Computed values

wurtzite Al0.83Sc0.17N alloyed with Ga at 50% of the cation sites (stress-free, one Ga24Al16Sc8N48 SQS, most favourable unconstrained ferroelectric reversal path identified in a cell of 48 f.u.) was studied in DFT (PBEsol) (remark: not checked against measurements), where its switching barrier equals 88.6 meV per formula unit.
Within r²SCAN+rVV10, the reaction O-H* + Ta(NtBu)(NEt2)3 → O-Ta(NtBu)(NEt2)2* + HNEt2 (first ligand exchange) on hydroxylated hexagonal La2O3(0001), with 10.0 OH per nm² (1.20 nm² cell) (remark: this method missed its lab check on barriers; crowded by its periodic images; includes a rearrangement after desorption) is found to have an overall barrier (largest rise from any state to a later one, desorption included) of 0.32 eV.
rutile TiO2 with 2 Ca for Ti and 2 O vacancies in 8 formula units (lowest arrangement found, stress-free, space group Ima2, the ideal rutile cell's axes a ≤ b) was studied in PBEsol on r²SCAN+rVV10 geometries (remark: this method missed its lab check; the rutile cell is probably only metastable; the rutile cell is partly reconstructed), where its optical permittivity along a equals 4.88, its optical permittivity along b equals 4.88 and its optical permittivity along c equals 5.36.
Ge_Ga in wurtzite GaN (direction-averaged, q = +1, n_def = 1e20 cm⁻³, carrier-phonon scattering not included) was studied in HSE06 (partly with r²SCAN force constants) + T-matrix and Boltzmann transport (remark: the same calculation in r2SCAN missed its lab check on dopants that give free carriers; the defect's scattering is probably a little low), where its lattice thermal conductivity at 300 K (with only the defect's force-constant change) equals 209 W/(m K).
The reaction SiH2(g) + CH3* → CH2(SiH3)* (insertion in a surface bond) at a surface Si atom on otherwise H-covered 4H-SiC(0001) (neighbouring Si atom carrying H, lateral cell area 0.98 nm²) was studied in rev-vdW-DF2//r²SCAN+rVV10 (remark: not checked against measurements; a structure isn't fully relaxed), where its transition-state energy (relative to the separated reactants) equals 0.42 eV.
Within HSE06-D3(BJ)//r²SCAN+rVV10, the reaction C2H2(g) → C2H2* (addition to dangling bonds; one C atom bonds to each site) at neighbouring atoms of two dimers in one row (bare Ge and bare Ge) on clean Ge(001)-(2×1) surface (2.56 nm² surface cell) (remark: not checked against measurements) is found to have an adsorption energy before reaction (negative if bound) of -0.55 eV and a reaction energy (from the separated reactants to the product) of -0.16 eV.
the Se–Sb pair (neutral atoms, isolated) (lowest electronic state found, relative to the separated-atom limit) was studied in scalar-relativistic LDA (remark: not checked against measurements), where its interaction energy (0.3 Å apart) equals 10291.2 eV, its interaction energy (0.35 Å apart) equals 6977.2 eV, its interaction energy (0.4 Å apart) equals 4920.6 eV, its interaction energy (0.45 Å apart) equals 3461.3 eV, its interaction energy (0.5 Å apart) equals 2499.4 eV and its interaction energy (0.6 Å apart) equals 1411.2 eV.
(tert-butyl)phosphine adsorbed on p(2×2) asymmetric-dimer structure of clean Si0.5Ge0.5(100) (1.22 nm² supercell) was studied in transition-state theory on HSE06-D3(BJ)//r²SCAN+rVV10 (remark: not checked against measurements; one random arrangement of the alloy), where its Arrhenius activation energy of molecular desorption (250 °C) equals 1.85 eV, its log10 of the rate constant of molecular desorption in s⁻¹ (150 °C) equals -4.7, its log10 of the rate constant of molecular desorption in s⁻¹ (250 °C) equals -0.5, its log10 of the rate constant of molecular desorption in s⁻¹ (350 °C) equals 2.4 and its log10 of the rate constant of molecular desorption in s⁻¹ (450 °C) equals 4.4.
Within r²SCAN+rVV10, the reaction O-H* + AlMe2Cl → O-AlMeCl* + CH4 (first ligand exchange) on hydroxylated monoclinic HfO2(-111), with 2.3 terminal OH and 2.3 bridging OH per nm² (1.31 nm² supercell) is found to have a zero-point correction to the activation barrier (from the adsorbed state) of -0.13 eV, a zero-point correction to the transition-state energy (relative to the separated reactants) of -0.02 eV, a zero-point correction to the adsorption energy before reaction of 0.11 eV and a zero-point correction to the reaction energy (from the separated reactants to the separated products) of 0.04 eV.
Within HSE06 hybrid DFT, a Ge dangling bond (backed by two Si and one Ge) near the interface of SiO2 on relaxed Si0.25Ge0.75(001) (1.4 Å into the Si0.25Ge0.75 from interface 1, total charge +1, reaction: Ge-H + H on an anion → bare Ge + H2) (remark: one path at one site in one model; this method missed its lab check) is found to have a reverse barrier of 0.42 eV.
the Ar–Cu pair (neutral atoms, isolated) (lowest-lying electronic state obtained) was studied in scalar-relativistic r²SCAN, where its energy of the next electron configuration found above the lowest (0.25 Å apart) equals 0.75 eV, its energy of the next electron configuration found above the lowest (0.35 Å apart) equals 0.64 eV, its energy of the next electron configuration found above the lowest (0.4 Å apart) equals 0.15 eV and its energy of the next electron configuration found above the lowest (0.6 Å apart) equals 0.02 eV.
Within HSE06-D3(BJ)//r²SCAN+rVV10, the reaction O-[C3H9Si]* + Hf(NMe2)4 → O-Hf(NMe2)3* + [C3H9Si]NMe2 (Hf(NMe2)4 = tetrakis(dimethylamido)hafnium) at a full inhibitor layer of (dimethylamino)trimethylsilane (bound by SiMe3(NMe2) + H* → SiC3H9* + C2H7N; 2.0 per nm²), less one molecule per cell, on β-Si3N4(0001) surface terminated with 6.0 OH nm⁻² and 6.0 NH nm⁻² (1.50 nm² supercell) (remark: not checked against measurements; an unconfirmed saddle; the slab has a lower form) is found to have a transition-state energy (relative to the separated reactants) of 1.26 eV and an activation barrier (from the adsorbed state) of 2.62 eV.
Within transition-state theory on optB88-vdW//r²SCAN+rVV10, the reaction Ru(PhEt)(Et-chd) → Ru(PhEt)* + Et-chd* (Ru(PhEt)(Et-chd) = (1-ethyl-1,4-cyclohexadiene)(ethylbenzene)ruthenium) at a full inhibitor layer of 3-hexyne (bound by hexyne → C6H9* + ½ H2; 2.8 per nm²) on TiN (100), bare (supercell area 1.78 nm², p_gas = 10 Pa) (remark: not checked against measurements; from a constrained structure, not a true saddle; with estimated vibrations) is found to have a Arrhenius activation energy of the reaction from the adsorbed state (250 °C) of 4.21 eV, a log10 of the rate constant of the reaction from the adsorbed state in s⁻¹ (250 °C) of -26.6 and a log10 of the reaction probability per collision (250 °C) of -36.6.
polar orthorhombic HfO2 (space group 29) with a cation-site Zr fraction of 25% (0 GPa, Hf24Zr8O64 quasirandom supercell, single configuration) was studied in DFT (PBEsol) (remark: not checked against measurements), where its mean optical permittivity equals 5.23.
a single Cu adatom at an A-type step on Cu(111) with 50% Sb in the edge row, at every other site was studied in transition-state theory on PBEsol with r²SCAN+rVV10's prefactor (remark: the same calculation in r2SCAN+rVV10 missed its lab check on barriers; the adatom is metastable, as it's lower once it enters or rearranges the surface; the added element's arrangement is assumed), where its rate per path of descending the step by a hop (25 °C) equals 0.0026 s⁻¹, its rate per path of descending the step by a hop (100 °C) equals 2.7 s⁻¹, its rate per path of descending the step by a hop (250 °C) equals 7400 s⁻¹ and its rate per path of descending the step by a hop (400 °C) equals 600000 s⁻¹.
The V_O-V_O associate in α-Al2O3 (charge +1, spin 1/2, about Ci symmetry, nucleus: O with 4 Al at 1.85 to 2.00 Å, 1.95 Å from the atom with the most spin, mean of 2 alike) was studied in r²SCAN on HSE06 geometries (remark: in a test radical the isotropic part was over 25% off the all-electron value), where its isotropic ¹⁷O hyperfine coupling a equals -24.5 MHz and its axial ¹⁷O hyperfine coupling b (A∥ = a + 2b) equals -3.87 MHz.
Within r²SCAN+rVV10, single Pt atom on freestanding monolayer 1H-MoS2 with one Mo and three adjacent S atoms removed from the upper face (adsorption site on approach from below) (remark: this method missed its lab check) is found to have a height above the sheet's mid-plane of -1.36 Å.
The etch step *RuO + *Cl → RuOCl(g) (the Ru is an adatom, and takes Cl from the terrace) on Ru(0001) with 4.0×10¹⁴ Cl/cm² on its terrace (1.01 nm² surface cell) was studied in rev-vdW-DF2//r²SCAN+rVV10 (remark: not checked against measurements; the product is barely a minimum), where its reaction energy (to the adsorbed products, before desorption) equals 0.40 eV.
Within r2SCAN meta-GGA, cubic Laves phase Au2Pb is found to have a lattice constant a of 8.042 Å. As measured, it has a = 7.93 Å (cF24).
Mo/N-terminated β-Mo2N(001) with adsorbed Mo(HCl)NCl4 was studied in rev-vdW-DF2, where its net Bader charge on the adsorbate equals -2.32 e, its work function change on adsorption (one adsorbate per 1.08 nm²) equals -0.19 eV and its highest harmonic wavenumber of the adsorbate equals 2764 cm-1.
Within transition-state theory on rev-vdW-DF2//r²SCAN+rVV10, dicarbonyl(cyclopentadienyl)cobalt adsorbed on a full inhibitor layer of bis(dimethylamino)dimethylsilane (bound by SiMe2(NMe2)2 + H* → SiC4H12N* + C2H7N; 0.7 per nm²) on methylated amorphous SiO2 with 2.8 Si-CH3/nm² and 1.4 OH/nm² (model of SiOCH) (supercell area 1.45 nm², p_gas = 10 Pa) (remark: not checked against measurements; one patch of a glass that a learned potential made; the slab may have a lower form; with estimated vibrations) is found to have a log10 of the equilibrium fractional coverage by the intact molecule, ignoring reactions (250 °C) of -9.2.
the gas-phase dissociative ionization e⁻ + Ru(acac)2(CO) → Ru(acac)2 + CO⁺ + 2 e⁻ (acac: acetylacetonato) was studied in PBE0-D3(BJ)//ωB97X-D3(BJ) (remark: not checked against measurements), where its thermochemical threshold energy at 0 K equals 15.84 eV.
The reaction Si-O + HCl → Si-Cl + H-O of one molecule with one Si-O bond in carbon-bridged OSG (SiCOH) with bridging CH2:O = 1:3 (model Si32C16O48H32) (attack at the Si of one SiO3C1 unit, 1.63 Å bond taken as typical, leaving O shared by 2 Si with a bridging angle of 140°) was studied in PBE0-D3(BJ) on r²SCAN+rVV10 geometries (remark: the glass is a bond-switching model), where its theoretical gap of the cell at Γ (before the molecule comes) equals 7.01 eV and its theoretical gap of the cell at Γ (with the molecule beside it, before it reacts) equals 7.04 eV.
Within PBE0-D3(BJ)/SMD//B3LYP-D4 with 12 explicit outer waters, the ligand-exchange reaction [Cu(H2O)4]⁺ + NH3 → [Cu(NH3)(H2O)2]⁺ + 2 H2O in aqueous solution (remark: the same calculation in ωB97M-V/SMD missed its lab check; the method's mean absolute error on like measurements is 2.2 log units) is found to have a log10 of the binding constant at 25 °C of 6.5.